Calculated properties

monoclinic Ge4S2SeTe [#8] was studied in PBE (remark: doubtful: the gap is so narrow that the bands may be inverted), where its orientationally averaged effective hole mass (harmonic average) equals 0.409 m_0.